DFT results

Calculations on the neutral point defect V_Hf (site 2 of 4) in Hf₈C₃N₅ in P1̄, #2 (32-atom cell) with DFT-PBEsol yield a DOS within ~0.4 eV of EF of 0.278 states/eV per atom.